Computed values

## Sr2(HF)2(HF2)2(PF6)F (P4122, tetragonal)
DFT (r2SCAN) results
formation energy per atom: -2.83 eV per atom

## Ba6As2O (P21/c, monoclinic)
r²SCAN+rVV10 results
formation energy per atom: -1.33 eV per atom

## YTaGa (P4/nmm)
DFT (r2SCAN) results
formation energy per atom: -0.43 eV per atom

## Y2Ni4CuSb3 (P-4m2, tetragonal)
DFT (r2SCAN) results
formation energy per atom: -0.60 eV per atom

## TiCo4Rh (F-43m, cubic)
DFT (r2SCAN) results
formation energy per atom: -0.22 eV per atom

## NaPm(SeO4)2 (I-4m2, tetragonal)
DFT (r2SCAN) results
formation energy per atom: -1.67 eV per atom

## NiCr3P6Te2O24 (P1, triclinic)
r²SCAN+U results
formation energy per atom: -2.11 eV per atom

## Ti4Sn2CN (P-3m1, trigonal)
DFT (r2SCAN) results
formation energy per atom: -0.98 eV per atom

## half-Heusler TiRhSb (F-43m, cubic)
DFT (r2SCAN) results
formation energy per atom: -0.94 eV per atom

## FeNb2VSe10 (Pm, monoclinic)
r²SCAN+rVV10 results
formation energy per atom: -0.71 eV per atom

## AcMnOsGe2 (I-4m2, tetragonal)
DFT (r2SCAN) results
formation energy per atom: -0.50 eV per atom

## Mg14NiCoO16 (Pmmm)
r²SCAN+U results
formation energy per atom: -2.82 eV per atom

## RbAgVTe3 (P21/m)
r²SCAN+rVV10 results
formation energy per atom: -0.59 eV per atom

## B19 Mg0.5Cd0.5
DFT (r2SCAN) results
formation energy per atom: -0.10 eV per atom
expt.: formation enthalpy -16.7 kJ/mol for MgCd (298 K)

## K2CaCl4 (Pbam)
r²SCAN+rVV10 results
formation energy per atom: -2.53 eV per atom

## CaPtCuSi2 (I-4m2, tetragonal)
DFT (r2SCAN) results
formation energy per atom: -0.71 eV per atom

## Ti4Ni2P3 (Amm2, orthorhombic)
DFT (r2SCAN) results
formation energy per atom: -1.13 eV per atom

## Cu6AuSi (P-6m2, hexagonal)
DFT (r2SCAN) results
formation energy per atom: -0.03 eV per atom

## Be2I3Cl (Cm)
r²SCAN+rVV10 results
formation energy per atom: -0.89 eV per atom

## BaYAgTeSe2 (Cmcm, orthorhombic)
r²SCAN+rVV10 results
formation energy per atom: -1.67 eV per atom

## double perovskite Ba2YReO6
DFT (r2SCAN) results
formation energy per atom: -2.92 eV per atom

## CoMn2O6 (C2/m)
r²SCAN+U+rVV10 results
formation energy per atom: -1.45 eV per atom

## CeYBr6 (C2/m, monoclinic)
r²SCAN+rVV10 results
formation energy per atom: -2.09 eV per atom

## GaHfF5 (C2/c, monoclinic)
DFT (r2SCAN) results
formation energy per atom: -3.31 eV per atom